1. zinc oxide (ZnO) [P63/mmc]: revPBE (remark: doubtful: it includes the strain energy of another functional's geometry) energy relative to the zinc blende structure 205.7 meV/atom
2. wurtzite zinc selenide [P63mc]: PBEsol+D3(BJ) (remark: doubtful: it includes the strain energy of another functional's geometry) energy relative to the zinc blende structure 6.90 meV/atom
3. aluminum nitride (AlN) [P-6m2]: PBEsol energy relative to the zinc blende structure 745.5 meV/atom